Computed values

| Crystal | Symmetry | System | Method | Remark | Result |
|---|---|---|---|---|---|
| amorphous HfF₄ model | - | reaction Hf(C2H5)2* + F* + C2H6(g) → Hf(C2H5)3* + HF(g) at a top Hf atom (originally bonded to 6 F), 1.39 nm² supercell | RPBE//r²SCAN+rVV10 | not checked against measurements; one site of one small amorphous model | reaction energy of the ligand uptake step 3.52 eV |
| non-crystalline In-Zn oxide of metal composition In:Zn = 2:1 | - | Zn atom (bonded to 4 O; 3.71 Å from the defect) at an O vacancy holding one H (charge +1; as H on metal; the missing O was bonded to 4 In; nearest metals In at 2.1 Å, In at 2.2 Å, In at 2.6 Å, In at 3.0 Å and In at 3.5 Å) | HSE06 on r²SCAN geometries | such values missed their lab check; a learned potential made the glass | zinc-67 quadrupolar coupling C_Q -18.7 MHz |
| cleavage of hydrogen from surface-bound CH₂NH, with CHNH and H both staying adsorbed, on Mo₅Si₃(110) terminated by silicon | - | - | rev-vdW-DF2 | not checked against measurements | reaction energy E_rxn, non-interacting separate adsorbates 0.19 eV |
| hydroxylated (101) surface of α-cristobalite SiO₂ with 4.9 single silanol groups nm⁻² | - | etch step (*CH2)(*O)2SiF + H(g) → (*O)2SiF• + *CH3 (H• breaking the Si-C back bond, from the C side; CH2 in place of one of the site's O neighbours), 1.63 nm² supercell | RPBE//r²SCAN+rVV10 | not checked against measurements; the product probably lies well above its usual form | reaction energy referenced to the separated reactants 0.31 eV |
| oxygen vacancy in amorphous In–Ga–Zn–O (In:Ga:Zn = 2:3:1) | - | mean value for oxygen sites that each bond to 3 gallium atoms | r2SCAN meta-GGA | a learned potential made the glass; not checked against measurements | ΔE vs the average O site for the +2 charge state 0.05 eV |
| zinc blende Si₀.₅Ge₀.₅ | - | substitutional Sn on the Ge site (SnGe), an ordered alloy, charge 0, atom: Ge with 4 Si at 2.39 to 2.40 Å, 4.0 Å from the defect | HSE06 ΔSCF on r²SCAN geometries | such values missed their lab check; metastable, as the same atoms form a lower defect; one k-point can split like atoms by about 0.3 eV | Ge 2p XPS chemical shift relative to the defect-free host 0.00 eV |
| Ge (germanium) | Fd3̄m, no. 227 | slip by 1/6[112̄] on the (111) plane, glide set, free-hole concentration of 10×10²⁰ cm⁻³ | r2SCAN meta-GGA | not checked against measurements | γ_us (normal relaxation only) 1418 mJ/m²; u_max/u_slip on the γ-line, with relaxation only perpendicular to the slip plane 0.5; ideal shear strength (atoms relaxed only normal to the slip plane) 18.85 GPa; GSFE at full slip (normal relaxation only) 71.3 mJ/m² |
| non-crystalline In–Ga–Zn oxide with [In]:[Ga]:[Zn] = 3:1:2 | - | O atom (bonded to 2 In and 1 Ga at 1.84 to 2.16 Å), defect-free quenched configuration #4 | r²SCAN with semicore states | such values missed their lab check; a learned potential made the glass | ¹⁷O quadrupole coupling C_Q (eQV_zz/h) 6.13 MHz |